{"compound": "Mg₆SbP₂", "space_group": "No. 71", "method": "r²SCAN", "E_form [eV atom⁻¹]": -0.30}